DFT results

1. TmPdSn (No. 189): r²SCAN ⟨V_Bader⟩(Tm) 15.8 Å³, ⟨V_Bader⟩(Pd) 23.3 Å³, ⟨V_Bader⟩(Sn) 23.8 Å³
2. YScSn2 (No. 26): r²SCAN ⟨V_Bader⟩(Y) 17.6 Å³, ⟨V_Bader⟩(Sc) 14.3 Å³, ⟨V_Bader⟩(Sn) 35.5 Å³
3. Ca5Ga9 (No. 63): r²SCAN ⟨V_Bader⟩(Ca) 14.8 Å³, ⟨V_Bader⟩(Ga) 25.4 Å³
4. Ca2La3Pt2 (No. 12): r²SCAN ⟨V_Bader⟩(Ca) 19.1 Å³, ⟨V_Bader⟩(La) 34.6 Å³, ⟨V_Bader⟩(Pt) 40.5 Å³
5. Pd2AgBi (Fm-3m): r²SCAN ⟨V_Bader⟩(Pd) 17.7 Å³, ⟨V_Bader⟩(Ag) 16.8 Å³, ⟨V_Bader⟩(Bi) 20.5 Å³
6. Mg2Ag6Ga3 (P-1): r²SCAN ⟨V_Bader⟩(Mg) 6.7 Å³, ⟨V_Bader⟩(Ag) 20.9 Å³, ⟨V_Bader⟩(Ga) 18.4 Å³
7. Zr4RhCu3 (No. 166): r²SCAN ⟨V_Bader⟩(Zr) 15.1 Å³, ⟨V_Bader⟩(Rh) 24.2 Å³, ⟨V_Bader⟩(Cu) 18.2 Å³
8. Ca2YPaN4 (No. 10): r²SCAN ⟨V_Bader⟩(Ca) 12.5 Å³, ⟨V_Bader⟩(Y) 13.1 Å³, ⟨V_Bader⟩(Pa) 16.6 Å³, ⟨V_Bader⟩(N) 16.7 Å³
9. C20H18N2O6 (No. 2): r2SCAN+rVV10 ⟨V_Bader⟩(C) 8.6 Å³, ⟨V_Bader⟩(H) 6.2 Å³, ⟨V_Bader⟩(O) 16.8 Å³, ⟨V_Bader⟩(N) 10.3 Å³
10. Na5PaTe5 (C2/m): r2SCAN+rVV10 ⟨V_Bader⟩(Na) 10.8 Å³, ⟨V_Bader⟩(Pa) 22.2 Å³, ⟨V_Bader⟩(Te) 55.3 Å³
11. CsNaMg2As2 (No. 99): r2SCAN+rVV10 ⟨V_Bader⟩(Cs) 43.0 Å³, ⟨V_Bader⟩(Na) 12.7 Å³, ⟨V_Bader⟩(Mg) 6.8 Å³, ⟨V_Bader⟩(As) 51.0 Å³
12. WRh2Pt4 (No. 12): r²SCAN ⟨V_Bader⟩(W) 12.6 Å³, ⟨V_Bader⟩(Rh) 13.8 Å³, ⟨V_Bader⟩(Pt) 15.9 Å³
13. Ti2PbC (P63/mmc): r²SCAN ⟨V_Bader⟩(Ti) 10.2 Å³, ⟨V_Bader⟩(Pb) 27.6 Å³, ⟨V_Bader⟩(C) 14.4 Å³
14. LaSnSe (No. 129): r2SCAN+rVV10 ⟨V_Bader⟩(La) 22.3 Å³, ⟨V_Bader⟩(Sn) 30.8 Å³, ⟨V_Bader⟩(Se) 31.5 Å³
15. HfAgIn (No. 59): r²SCAN ⟨V_Bader⟩(Hf) 19.1 Å³, ⟨V_Bader⟩(Ag) 19.5 Å³, ⟨V_Bader⟩(In) 22.7 Å³
16. La3AuSnS7 (No. 173): r²SCAN ⟨V_Bader⟩(La) 20.9 Å³, ⟨V_Bader⟩(Au) 20.6 Å³, ⟨V_Bader⟩(Sn) 16.6 Å³, ⟨V_Bader⟩(S) 26.9 Å³
17. V6MnIn (No. 200): r²SCAN ⟨V_Bader⟩(V) 12.8 Å³, ⟨V_Bader⟩(Mn) 16.2 Å³, ⟨V_Bader⟩(In) 20.2 Å³
18. CaPd2Al4 (P42/mnm): r²SCAN ⟨V_Bader⟩(Ca) 13.5 Å³, ⟨V_Bader⟩(Pd) 31.9 Å³, ⟨V_Bader⟩(Al) 11.5 Å³
19. Rh7PtGa4 (No. 2): r²SCAN ⟨V_Bader⟩(Rh) 15.3 Å³, ⟨V_Bader⟩(Pt) 16.6 Å³, ⟨V_Bader⟩(Ga) 11.1 Å³
20. CsCr2Cl6 (P-31m): r2SCAN+U+rVV10 ⟨V_Bader⟩(Cs) 38.6 Å³, ⟨V_Bader⟩(Cr) 10.1 Å³, ⟨V_Bader⟩(Cl) 30.1 Å³
21. Pd2Ag5 (C2/m): r²SCAN ⟨V_Bader⟩(Pd) 17.1 Å³, ⟨V_Bader⟩(Ag) 16.3 Å³
22. trigonal K3ErV2O8: r²SCAN ⟨V_Bader⟩(K) 19.4 Å³, ⟨V_Bader⟩(Er) 12.6 Å³, ⟨V_Bader⟩(V) 7.5 Å³, ⟨V_Bader⟩(O) 17.4 Å³
23. Sc6AsP3S2 (No. 12): r²SCAN ⟨V_Bader⟩(Sc) 10.7 Å³, ⟨V_Bader⟩(As) 28.6 Å³, ⟨V_Bader⟩(P) 26.9 Å³, ⟨V_Bader⟩(S) 25.8 Å³
24. TiFeIr2 (No. 123): r²SCAN ⟨V_Bader⟩(Ti) 8.5 Å³, ⟨V_Bader⟩(Fe) 10.2 Å³, ⟨V_Bader⟩(Ir) 18.6 Å³
25. Ba2PdSi3 (No. 69): r²SCAN ⟨V_Bader⟩(Ba) 27.3 Å³, ⟨V_Bader⟩(Pd) 26.2 Å³, ⟨V_Bader⟩(Si) 24.5 Å³
26. Co7Zn (Fm-3m): r²SCAN ⟨V_Bader⟩(Co) 11.2 Å³, ⟨V_Bader⟩(Zn) 10.9 Å³
27. FePtSe4 (No. 12): r2SCAN+rVV10 ⟨V_Bader⟩(Fe) 10.5 Å³, ⟨V_Bader⟩(Pt) 17.6 Å³, ⟨V_Bader⟩(Se) 23.3 Å³
28. Y3PdPt8 (No. 160): r²SCAN ⟨V_Bader⟩(Y) 14.3 Å³, ⟨V_Bader⟩(Pd) 18.9 Å³, ⟨V_Bader⟩(Pt) 19.5 Å³
29. LiHg3 (No. 194): r²SCAN ⟨V_Bader⟩(Li) 4.1 Å³, ⟨V_Bader⟩(Hg) 27.3 Å³
30. Y2Co3NiAs4 (P-4m2): r²SCAN ⟨V_Bader⟩(Y) 14.7 Å³, ⟨V_Bader⟩(Co) 12.9 Å³, ⟨V_Bader⟩(Ni) 13.5 Å³, ⟨V_Bader⟩(As) 18.6 Å³
31. CsRbBi (No. 160): r2SCAN+rVV10 ⟨V_Bader⟩(Cs) 43.1 Å³, ⟨V_Bader⟩(Rb) 33.9 Å³, ⟨V_Bader⟩(Bi) 65.9 Å³
32. K2Na2W3MoO12 (No. 38): r2SCAN+U ⟨V_Bader⟩(K) 15.2 Å³, ⟨V_Bader⟩(Na) 8.7 Å³, ⟨V_Bader⟩(W) 9.1 Å³, ⟨V_Bader⟩(Mo) 10.5 Å³, ⟨V_Bader⟩(O) 13.1 Å³